Crystal & Symmetry & System & Method & Remark & Result & experiment \\
\hline
AlBAs$_{2}$ & R3m & neutral arsenic antisite on the aluminum site (site 2 of 2), 72-atom host supercell & HSE12s+SOC & - & calculated widest gap near the Fermi level 0.943 eV; calculated gap between filled and empty levels 0.943 eV & - \\
zinc blende beryllium selenide & F-43m & iodine dopant on a selenium site, with 12.5% iodine & GGA-PBEsol & - & calculated widest gap near the Fermi level 1.617 eV; calculated gap between filled and empty levels 0.000 eV & undoped BeSe (F-43m): band gap 4.2 eV \\
CdZn3STe3 & Pm & I substituting for Te (site 3 of 6), 1 in 12 & BEEF-vdW & - & calculated widest gap near the Fermi level 0.884 eV; calculated gap between filled and empty levels 0.000 eV & - \\
NaGaAs & C2/m & neutral gallium antisite on the arsenic site, 36-atom host supercell & HSE & doubtful: the k-mesh, or the interpolation on it, may be too coarse & calculated widest gap near the Fermi level 0.254 eV & - \\